Calculated properties

| crystal | case | method | remark | quadrupole coupling C_Q of ¹⁷O [MHz] |
|---|---|---|---|---|
| InGaZnO4 (amorphous, quench rate = 3 K/ps) | O atom (bonded to 4 In and 1 Zn; 2.74 Å from the defect) at an O vacancy holding one H (charge -1; as H on metal; the missing O was bonded to 2 In and 1 Ga; nearest metals Ga at 1.5 Å, In at 1.8 Å, In at 2.3 Å, Zn at 3.1 Å and Zn at 3.2 Å) | HSE06 on r2SCAN geometries | such values missed their lab check; a learned potential made the glass; it may ionize in a larger cell; metals trap two of the electrons, and in HSE06 such forms are almost never as stable as charge +1 | 2.85 |